Calculations on the reaction Mo(PhEt)2* → Mo(cyclo[C(CHCH3)CHCHCHCHCH])(PhEt)* + H* on Mo(321) precovered with 7.8 H per nm² (1.67 nm² cell, PhEt: ethylbenzene) with harmonic transition-state theory on optB88-vdW//rev-vdW-DF2 (remark: the same calculation in rev-vdW-DF2 missed its lab check on clean surfaces' barriers; any barrier to entering the layer is left out; may be too fast, as any rise to the separated fragments isn't counted) yield a log10(reaction probability per collision from the gas) at 300 °C, site blocking by the layer ignored of 0.0.
With harmonic transition-state theory on r2SCAN+rVV10//rev-vdW-DF2, we obtain for the reaction Ru(CH2CHCH2)2(cod)* → Ru(CH2CHCH2)(CH2CCH2)(cod)* + H* on Ru(0001) precovered with 1.9 CH2CHCH2 per nm² (1.59 nm² cell, cod: 1,5-cyclooctadiene) (remark: the same calculation in rev-vdW-DF2 missed its lab check on clean surfaces' barriers; any barrier to entering the layer is left out; may be too fast, as any rise to the separated fragments isn't counted) a log10(reaction probability per collision from the gas) at 300 °C, site blocking by the layer ignored of 0.0.
With harmonic transition-state theory on optB88-vdW//rev-vdW-DF2, we obtain for the HCOOH* → COOH* + H* step on the (211) facet of Ir precovered with 1.6 hfac per nm² (1.82 nm² cell, hfac: hexafluoroacetylacetonate) (remark: the same calculation in rev-vdW-DF2 missed its lab check on clean surfaces' barriers; the barrier may be too high, as the path starts above the reactants' lowest state; the path may rise further; any barrier to entering the layer is left out; only an estimate, as no saddle converged) a log10(reaction probability per collision from the gas) at 300 °C, site blocking by the layer ignored of 0.0.
Calculations on the reaction Si2Cl6* → 2 SiCl3* on Si-terminated PtSi(011) (axes b < a < c) precovered with 3.8 CH3 per nm² (periodic surface cell of 1.58 square nanometres) with harmonic transition-state theory on RPBE//rev-vdW-DF2 (remark: the path may rise further; only an estimate, as no saddle converged; may be too fast, as any rise to the separated fragments isn't counted; further bonds break past the saddle) yield a log10(reaction probability per collision from the gas) at 300 °C, site blocking by the layer ignored of -19.7.
Calculations on the reaction NH3* → NH2* + H* on Rh(211) precovered with 1.7 (MeCp) per nm² (1.78 nm² cell) with harmonic transition-state theory on r2SCAN+rVV10//rev-vdW-DF2 (remark: the same calculation in rev-vdW-DF2 missed its lab check on clean surfaces' barriers; the layer has a lower arrangement that the search missed; any barrier to entering the layer is left out; the slab's lower magnetic state isn't used) yield a log10(reaction probability per collision from the gas) at 300 °C, site blocking by the layer ignored of -0.9.
With harmonic transition-state theory on r2SCAN+rVV10//rev-vdW-DF2, we obtain for the reaction Si3H8* → SiH3SiHSiH3* + H* on Si-terminated tetragonal WSi2(112) precovered with 14.5 F per nm² (1.24 nm² cell) (remark: the same calculation in rev-vdW-DF2 missed its lab check on clean surfaces' barriers; the layer has a lower arrangement that the search missed; the surface itself rearranges; counts from the reactant's rearranged layer; the top may be too high, as its layer is in a higher form than the reactant's; may include a further rebuilding of the surface) a log10(reaction probability per collision from the gas) at 300 °C, site blocking by the layer ignored of -6.4.
With harmonic transition-state theory on RPBE//rev-vdW-DF2, we obtain for the reaction NiCp(NO)* → Ni(cyclo[CCHCHCHCH])(NO)* + H* on Ni/Si-terminated NiSi(111) precovered with 2.6 N(CH3)2 per nm² (periodic surface cell of 1.16 square nanometres) (remark: the layer rearranges into a higher form than its reference, and a lower one may exist; a lower path may have been missed; may be too fast, as any rise to the separated fragments isn't counted) a log10(reaction probability per collision from the gas) at 300 °C, site blocking by the layer ignored of -19.7.
With harmonic transition-state theory on RPBE//rev-vdW-DF2, we obtain for H loss from adsorbed SiHCl<sub>3</sub> to give SiCl<sub>3</sub>* and H* on the Co/Si termination of CoSi(100) in the presence of preadsorbed Si (13.7 atoms nm⁻²) (periodic surface cell of 1.17 square nanometres) (remark: may be too fast, as any rise to the separated fragments isn't counted) a log10 γ at 300 °C, γ = reaction probability per gas-surface collision of -13.9.
Calculations on the SiH<sub>3</sub>N(CH<sub>3</sub>)<sub>2</sub>* → SiH<sub>2</sub>N(CH<sub>3</sub>)<sub>2</sub>* + H* step on Si-terminated CoSi<sub>2</sub>(111) at a CO precoverage of 3.6 nm⁻² (periodic surface cell of 1.12 square nanometres) with harmonic transition-state theory on rev-vdW-DF2 (remark: this method missed its lab check on clean surfaces' barriers; any barrier to entering the layer is left out; may be too fast, as any rise to the separated fragments isn't counted) yield a log10(reaction probability per collision from the gas) at 300 °C, site blocking by the layer ignored of -3.2.
With harmonic transition-state theory on optB88-vdW//rev-vdW-DF2, we obtain for the reaction SiH3Cl* → SiH3* + Cl* on Si-terminated Mo3Si(110) precovered with 17.0 O per nm² (1.35 nm² cell) (remark: the same calculation in rev-vdW-DF2 missed its lab check on clean surfaces' barriers; the layer has a lower arrangement that the search missed; the barrier may be too high, as the path starts above the reactants' lowest state; the surface itself rearranges; counts from the reactant's rearranged layer; the top may be too high, as its layer is in a higher form than the reactant's; the search may have missed a lower arrangement of the layer; may include a further rebuilding of the surface) a log10(reaction probability per collision from the gas) at 300 °C, site blocking by the layer ignored of -26.0.
Calculations on the reaction Ni(CO)4* → Ni(CO)3* + CO* on Al/Ni-terminated NiAl(110) precovered with 5.3 CH3 per nm² (0.94 nm² cell) with harmonic transition-state theory on rev-vdW-DF2 (remark: this method missed its lab check on clean surfaces' barriers; any barrier to entering the layer is left out; may be too fast, as any rise to the separated fragments isn't counted) yield a log10(reaction probability per collision from the gas) at 300 °C, site blocking by the layer ignored of 0.0.
With harmonic transition-state theory on r2SCAN+rVV10//rev-vdW-DF2, we obtain for NbBr<sub>5</sub>(a) → NbBr<sub>4</sub>(a) + Br(a) on Si-terminated NbSi<sub>2</sub>(10-12) predosed to a coverage of 5.2 I atoms/nm² (periodic surface cell of 1.53 square nanometres) (remark: the same calculation in rev-vdW-DF2 missed its lab check on clean surfaces' barriers; the saddle has no imaginary mode on a rigid slab; the surface itself rearranges; the layer rearranges into a higher form than its reference, and a lower one may exist; may be too fast, as any rise to the separated fragments isn't counted) a log10(reaction probability per collision from the gas) at 300 °C, site blocking by the layer ignored of -9.7.
With harmonic transition-state theory on RPBE//rev-vdW-DF2, we obtain for the reaction Mo(N(CH3)2)4* → Mo(N(CH3)2)3* + N(CH3)2* on Si-terminated tetragonal MoSi2(112) precovered with 4.8 CH3 per nm² (periodic surface cell of 1.65 square nanometres) (remark: the surface itself rearranges; the layer rearranges into a higher form than its reference, and a lower one may exist; DFT didn't follow the whole path; may be too fast, as any rise to the separated fragments isn't counted) a log10(reaction probability per collision from the gas) at 300 °C, site blocking by the layer ignored of -58.9.
Calculations on the reaction Si3H8* → SiH3SiH2* + SiH3* on Si-terminated MnP-type RhSi(011) (axes b < a < c) precovered with 4.4 PF3 per nm² (periodic surface cell of 1.58 square nanometres) with harmonic transition-state theory on optB88-vdW//rev-vdW-DF2 (remark: the same calculation in rev-vdW-DF2 missed its lab check on clean surfaces' barriers; only an estimate, as no saddle converged) yield a log10(reaction probability per collision from the gas) at 300 °C, site blocking by the layer ignored of -7.2.
Calculations on the reaction TiCpCl3* → Ti(cyclo[CCHCHCHCH])Cl3* + H* on Al-terminated Al3Ti(110) precovered with 17.1 H per nm² (periodic surface cell of 1.4 square nanometres) with harmonic transition-state theory on r2SCAN+rVV10//rev-vdW-DF2 (remark: the same calculation in rev-vdW-DF2 missed its lab check on clean surfaces' barriers; the surface itself rearranges; the layer rearranges into a higher form than its reference, and a lower one may exist; the search may have missed a lower arrangement of the layer; any barrier to entering the layer is left out; may be too fast, as any rise to the separated fragments isn't counted) yield a log10(reaction probability per collision from the gas) at 300 °C, site blocking by the layer ignored of -3.4.
Calculations on the reaction CH3C(CH2)CH3* → CH3C(CH2)CH2* + H* on Al/Cu-terminated θ-CuAl2(101) with harmonic transition-state theory on RPBE//rev-vdW-DF2 yield a log10 γ at 300 °C, γ = reaction probability per gas-surface collision of -10.8.
With harmonic transition-state theory on optB88-vdW//rev-vdW-DF2, we obtain for the reaction Ni(CH2CHCH2)(Cp)* → Ni(CH2CHCH2)* + (Cp)* on Ni-terminated δ-Ni2Si(100) (axes b < a < c) precovered with 13.4 Si per nm² (periodic surface cell of 1.05 square nanometres) (remark: the same calculation in rev-vdW-DF2 missed its lab check on clean surfaces' barriers; DFT didn't follow the whole path; may be too fast, as any rise to the separated fragments isn't counted) a log10 γ at 300 °C, γ = reaction probability per gas-surface collision of 0.0.
Calculations on loss of CH<sub>3</sub> from surface-bound AlMe2Cp, with both fragments left adsorbed, on Al/Ru-terminated RuAl(110) with harmonic transition-state theory on rev-vdW-DF2 (remark: this method missed its lab check on barriers; no saddle was found on the path) yield a log10 γ at 300 °C, γ = reaction probability per gas-surface collision of 0.0.
With harmonic transition-state theory on r2SCAN+rVV10//rev-vdW-DF2, we obtain for the SiH<sub>2</sub>Cl<sub>2</sub>* → SiHCl<sub>2</sub>* + H* step on Si-terminated NiSi<sub>2</sub>(111) at a PF<sub>3</sub> precoverage of 1.7 nm⁻² (periodic surface cell of 1.15 square nanometres) (remark: the same calculation in rev-vdW-DF2 missed its lab check on clean surfaces' barriers) a log10(reaction probability per collision from the gas) at 300 °C, site blocking by the layer ignored of -4.7.
With harmonic transition-state theory on r2SCAN+rVV10//rev-vdW-DF2, we obtain for the reaction AlH3(N(CH3)3)* → AlH2(N(CH3)3)* + H* on Al-terminated γ-TiAl(110) precovered with 3.7 N(CH3)2 per nm² (periodic surface cell of 1.37 square nanometres) (remark: the same calculation in rev-vdW-DF2 missed its lab check on clean surfaces' barriers; the layer rearranges into a higher form than its reference, and a lower one may exist; the slab's lower magnetic state isn't used; may be too fast, as any rise to the separated fragments isn't counted) a log10(reaction probability per collision from the gas) at 300 °C, site blocking by the layer ignored of 0.0.
Calculations on SiH<sub>2</sub>I<sub>2</sub>* → SiHI<sub>2</sub>* + H* on Si-terminated C54-TiSi<sub>2</sub>(111) with 15.4 F/nm² preadsorbed (periodic surface cell of 1.36 square nanometres) with harmonic transition-state theory on r2SCAN+rVV10//rev-vdW-DF2 (remark: the same calculation in rev-vdW-DF2 missed its lab check on clean surfaces' barriers; the layer has a lower arrangement that the search missed; the surface itself rearranges; counts from the reactant's rearranged layer; the top may be too high, as its layer is in a higher form than the reactant's; may include a further rebuilding of the surface) yield a log10(reaction probability per collision from the gas) at 300 °C, site blocking by the layer ignored of -10.9.